Computed values

Compound	Symmetry	System	Functional	Remark	Result
Sc₇Ga₃N₂	Cmmm	neutral Ga vacancy defect (next to 2 Ga and 10 Sc), 24-atom simulation cell	r2SCAN meta-GGA	-	D(E) averaged from about 0.4 eV below to about 0.4 eV above EF 0.567 states/eV per atom
UCuGe	P-6m2	-	DFT (PBEsol)	-	formation energy from the elements -0.01 eV per atom
InPO₄ (indium phosphate)	I4̄	(100) facet, thickness t = 7.8 Å	HSE06 hybrid DFT	doubtful: it includes the strain energy of another functional's geometry	surface energy γ 0.43 J/m²
Ca2Al2O5	Ima2	Pd substituting for Al (4-fold site), 1 in 8	SevenNet-0 (machine-learned potential)	-	substitution energy 7.51 eV